{"compound": "ZrCu₂Ni₂Ga", "space_group": "Imm2, No. 44", "system": "(001) plane strained biaxially by -0.5%", "method": "DFT-r2SCAN", "unit-cell parameter a [Å]": 4.727, "lattice constant b [Å]": 4.880, "unit-cell edge length c [Å]": 6.835, "D_calc [g/cm^3]": 8.538, "mean distance to the closest neighbouring atom [Å]": 2.517, "shortest Ga–neighbor distance in the first coordination shell [Å]": 2.778}
{"compound": "TiZr₂Al", "space_group": "I4/mmm, No. 139", "system": "with the lattice vectors of ScZr₂Al", "method": "DFT-r2SCAN", "phonon-limited in-plane resistivity ρab at 300 K [μΩ·cm]": 42.33, "e-ph resistivity at 300 K (I ∥ c) [μΩ·cm]": 106.3, "electron-phonon interaction constant lambda": 0.539, "electronic MFP λe (T = 300 K) [nm]": 2.997}
{"compound": "SnWS₄", "space_group": "P6̄m2, No. 187", "method": "vdW-DF-cx", "atomic volume [Å³ per atom]": 20.0}
{"compound": "BaMgIn3", "space_group": "I-4m2", "system": "-1% biaxial strain in the (001) plane", "method": "vdW-DF-C09", "near-Fermi-level density of states (DOS, window half-width ≈ 0.2 eV) [states/eV per atom]": 0.302, "E_strained − E_unstrained [meV atom⁻¹]": 1.205, "average of the two in-plane principal stresses (tension taken as positive) [GPa]": -0.767}
{"compound": "BaCuSnSb", "space_group": "Cmcm, No. 63", "method": "MACE-MPA-0 (machine-learned potential)", "remark": "without LO-TO splitting", "highest-frequency Γ mode without LO–TO splitting [cm^-1]": 153}
{"compound": "CuHg₂GaSe₄", "space_group": "I4̄, No. 82", "system": "applied [110]–[001] shear of +0.75%", "method": "GAM", "remark": "without LO-TO splitting", "highest-frequency Γ mode without LO–TO splitting [cm^-1]": 206}
{"compound": "BaVN₃", "space_group": "Cmcm, No. 63", "system": "external pressure of 8 GPa", "method": "DFT-r2SCAN", "near-Fermi-level density of states (DOS, window half-width ≈ 0.2 eV) [states/eV per atom]": 0.152}
{"compound": "NbRuMo₄", "space_group": "Cmm2, No. 35", "method": "OFR2", "near-Fermi-level density of states (DOS, window half-width ≈ 0.2 eV) [states/eV per atom]": 1.010}
{"compound": "K₂SeCl₄", "space_group": "I4/mmm, No. 139", "system": "with the lattice vectors of K₂TeCl₄", "method": "PBE0", "computed direct band gap [eV]": 4.275}
{"compound": "RePtMo₂S₈", "space_group": "P6̄m2, No. 187", "method": "rVV10", "remark": "without LO-TO splitting", "highest-frequency Γ mode without LO–TO splitting [cm^-1]": 426}
{"compound": "Cr6N", "space_group": "P-31m", "method": "DFT-HSE06", "computed band gap Eg [eV]": 0.00}
{"compound": "TiFeTe", "space_group": "F-43m", "method": "PET-OMAD-S (machine-learned potential)", "G_VRH [GPa]": 57.91, "VRH Young's modulus [GPa]": 158.4, "elastic tensor component C11 [GPa]": 298.6, "elastic tensor component C12 [GPa]": 149.0, "elastic tensor component C44 [GPa]": 48.77, "Poisson's ratio (Voigt–Reuss–Hill average)": 0.367}